Calculated properties

Crystal, System, Theory, Remark, Result
C5H7O2* (acac) → CH3CCHC(CH3)O* + O* on mixed Al/Sc-terminated Al3Sc(111), acac: acetylacetonate, optB88-vdW//rev-vdW-DF2, not checked against measurements, reaction energy (each species adsorbed separately) -1.75 eV
IrF6* + B* → IrF5* + BF* on Ir(111), -, optB88-vdW//rev-vdW-DF2, this method puts whole depositions too far uphill, reaction energy (each species adsorbed separately) -2.81 eV
N2H4* → 2 NH2* on Mo(321), -, RPBE//rev-vdW-DF2, not checked against measurements, reaction energy (each species adsorbed separately) -3.50 eV
CH3CH2CH2* dissociation to CH3CH2CH* + H* at the (211) surface of rhodium, -, RPBE//rev-vdW-DF2, not checked against measurements, reaction energy (each species adsorbed separately) -0.18 eV
CH3CH2CH2* dissociation to CH3CHCH2* + H* at the (10-15) surface of ruthenium, -, RPBE//rev-vdW-DF2, not checked against measurements, reaction energy (each species adsorbed separately) -0.49 eV
otherwise H-covered Si(001)-2×1, "reaction SnCl4(g) → SnCl3* + Cl* (dissociative adsorption) at neighbouring atoms of two dimers in one row (bare Si and bare Si), 2.36 nm² cell", r2SCAN+rVV10, not checked against measurements, reaction energy (from the separated reactants to the product) -3.38 eV
a-HfO2 with a surface OH coverage of 6.7 per nm², "reaction [C4H9S]* + MoO2Cl2 → Cl* + [C4H9S]MoO2Cl at a full inhibitor layer of butanethiol (bound by BuSH + OH* → C4H9S* + H2O; 3.3 per nm²), 1.19 nm² surface unit cell", rev-vdW-DF2//r2SCAN+rVV10, not checked against measurements; in the adsorbed product the ligand only bridges to the surface; one patch of a glass that a learned potential made, reaction energy (from the separated reactants to the adsorbed products) -0.50 eV
methylated a-SiO2 (SiOCH model) with 2.8 Si-CH3 and 1.4 OH per nm², "reaction Ru(tmm)(CO)3 → Ru(tmm)(CO)2* + CO (Ru(tmm)(CO)3 = tricarbonyl(trimethylenemethane)ruthenium) at a full inhibitor layer of pivalic acid (bound by tBuCOOH + OH* → C5H9O2* + H2O; 0.7 per nm²), 1.45 nm² surface unit cell", ωB97M-V//r2SCAN+rVV10, not checked against measurements; one patch of a glass that a learned potential made; the slab may have a lower form, reaction energy (from the separated reactants to the separated products) 0.92 eV
amorphous Al2O3 with 7.2 OH per nm², "reaction [C5H7O2]* + Mo(MeCp)(CO)2(NO) → [C5H7O2]Mo(MeCp)(CO)(NO)* + CO (Mo(MeCp)(CO)2(NO) = dicarbonyl(methylcyclopentadienyl)(nitrosyl)molybdenum) at a full inhibitor layer of acetylacetone (enol) (bound by Hacac + OH* → C5H7O2* + H2O; 3.6 per nm²), 1.11 nm² cell", optB88-vdW//r2SCAN+rVV10, not checked against measurements; one patch of a glass that a learned potential made; the slab has a lower form, reaction energy (from the separated reactants to the adsorbed products) 0.54 eV; reaction energy (from the separated reactants to the separated products) 0.70 eV
bond-breaking step that turns adsorbed CH2NH into adsorbed CH2N plus hydrogen adatom on Al/Co-terminated CoAl(110), -, RPBE//rev-vdW-DF2, not checked against measurements, reaction energy (each species adsorbed separately) -0.57 eV
the reaction Ir(CH2CHCH2)(CO)* → Ir(CH2CHCH2)* + CO* on Si-terminated IrSi(011) (axes b < a < c), -, r2SCAN+rVV10//rev-vdW-DF2, this method puts whole depositions too far uphill, reaction energy (each species adsorbed separately) 0.27 eV
"TiN(111) covered by a complete O layer continuing the N sublattice, with H on one third of the O atoms", "reaction O-H* + RuCp2 → O-Ru(C5H5)* + CpH (RuCp2 = bis(cyclopentadienyl)ruthenium), 0.93 nm² surface unit cell", RPBE//r2SCAN+rVV10, not checked against measurements, reaction energy (from the separated reactants to the adsorbed products) 2.49 eV; reaction energy (from the separated reactants to the separated products) 1.52 eV; desorption energy of the gaseous product -0.97 eV
bond-breaking step that turns adsorbed COH into adsorbed CO plus hydrogen adatom on Co/Si-terminated CoSi2(110), -, rev-vdW-DF2, not checked against measurements, reaction energy (each species adsorbed separately) -1.27 eV
"amorphous Si2N2O with 1.7 NH2, 3.4 OH and 3.4 NH per nm²", "reaction N-H* + Ge2H6 → N-GeH3* + GeH4, 1.18 nm² cell", rev-vdW-DF2//r2SCAN+rVV10, not checked against measurements; its edge-sharing tetrahedra may be unusually reactive; one patch of a glass that a learned potential made; the slab has a lower form, reaction energy (from the separated reactants to the adsorbed products) -0.06 eV; reaction energy (from the separated reactants to the separated products) 0.21 eV; desorption energy of the gaseous product 0.27 eV
CH3O* dissociation to CH3* + O* at the (111) surface of copper, -, RPBE//rev-vdW-DF2, not checked against measurements, reaction energy (each species adsorbed separately) 0.72 eV
the reaction MoO2(NH3)Br* → MoO2(NH2)Br* + H* on Mo/N-terminated β-Mo2N(001), -, RPBE//rev-vdW-DF2, this method puts whole depositions too far uphill, reaction energy (each species adsorbed separately) -0.82 eV
bond-breaking step that turns adsorbed AlH2(CH3) into adsorbed AlH(CH3) plus hydrogen adatom on Al/Ni-terminated NiAl(110), -, rev-vdW-DF2, this method puts whole depositions too far uphill, reaction energy (each species adsorbed separately) -0.21 eV
amorphous-phase TiO2, "reaction Ti-O + NH3 → Ti-NH2 + H-O of one molecule with one Ti-O bond, for one representative 1.82 Å Ti–O bond, attacked Ti coordinated by 5 O, leaving O by 2 Ti, Ti–O–Ti angle 146°", r2SCAN+rVV10, this method missed its lab check on reaction energies; a learned potential made the glass; other bonds change too; the search is unsure in glasses with a metal; the attacked bond doesn't fully break, "reaction energy (from the free gas and the empty glass, negative if favourable) 1.38 eV"
the reaction Al(CH3CH(CH2)CH3)2* → Al(CH3CH(CH2)CH3)* + CH3CH(CH2)CH3* on Al-terminated RuAl(100), -, RPBE//rev-vdW-DF2, this method puts whole depositions too far uphill, reaction energy (each species adsorbed separately) 0.12 eV
dissociation of adsorbed CH2CNH into CH2CN* and H* on Si-terminated TaSi2(10-12), -, rev-vdW-DF2, not checked against measurements, reaction energy (each species adsorbed separately) 0.20 eV
reaction step IrF6* + Al(N(CH3)2)2* → IrF5* + Al(N(CH3)2)2F* on IrAl(110) with both Al and Ir in the terminating layer, -, optB88-vdW//rev-vdW-DF2, this method puts whole depositions too far uphill; the surface itself rearranges, reaction energy (each species adsorbed separately) -2.92 eV
the reaction SiH3OC(CH3)(CHC(CH3)(O))* → acac* + SiH3* on Si-terminated NiSi2(111), acac: acetylacetonate, r2SCAN+rVV10//rev-vdW-DF2, "not checked against measurements; a lower, chelated state may have been missed", reaction energy (each species adsorbed separately) -0.08 eV
reaction N2* → 2 N* on Ni/Si-terminated NiSi(010) (axes b < a < c), -, optB88-vdW//rev-vdW-DF2, not checked against measurements, reaction energy (each species adsorbed separately) -1.78 eV
amorphous Si3N4 with 4.3 NH2 and 4.3 NH per nm², "reaction N-H* + B2H6 → N-B2H5* + H2, 1.16 nm² cell", HSE06-D3(BJ)//r2SCAN+rVV10, not checked against measurements; its edge-sharing tetrahedra may be unusually reactive; one patch of a glass that a learned potential made; other bonds change too; the slab has a lower form, reaction energy (from the separated reactants to the adsorbed products) -0.79 eV; reaction energy (from the separated reactants to the separated products) -0.70 eV; desorption energy of the gaseous product 0.09 eV
reaction Ta(N(CH3)2)5(NH2)* → Ta(N(CH3)2)5* + NH2* on N-terminated ε-TaN(10-11), -, rev-vdW-DF2, this method puts whole depositions too far uphill, reaction energy (each species adsorbed separately) -1.32 eV
WCl5(a) + AlH3Cl(a) → WHCl5(a) + AlH2Cl(a) on a W(110) surface, -, r2SCAN+rVV10//rev-vdW-DF2, this method puts whole depositions too far uphill; a pose with a barely broken bond is lower, reaction energy (each species adsorbed separately) 0.97 eV
"loss of the CH3CH(CH2)NC(CH3)NCH(CH3)CH3 ligand from Co(CH3CH(CH2)NC(CH3)NCH(CH3)CH3)* to the Co(0001) surface, leaving Co*", -, rev-vdW-DF2, this method puts whole depositions too far uphill, reaction energy (each species adsorbed separately) 0.03 eV
"*SiH2I2 → *SiH2I + *I on t-WSi2(112) (tetragonal phase, Si-terminated)", -, rev-vdW-DF2, not checked against measurements, reaction energy (each species adsorbed separately) -1.40 eV
"a-SiBCN (8 at.% H, Si28B24N54C8H10 supercell)", "reaction Si-C + NH3 → Si-NH2 + H-C of one molecule with one Si-C bond, one representative site, d(Si–C) = 1.88 Å, attacked Si bound to 3 N + 1 C, leaving C to 1 B + 3 Si, ∠Si–C–X = 77°, 99°, 115°", PBE0-D3(BJ) on r2SCAN+rVV10 geometries, the same calculation in r2SCAN+rVV10 missed its lab check on reaction energies; the glass is a bond-switching model; this glass's gap and easiest reactions may be those of defects; counted from a lower form of the glass, "reaction energy (from the free gas and the empty glass, negative if favourable) 0.15 eV"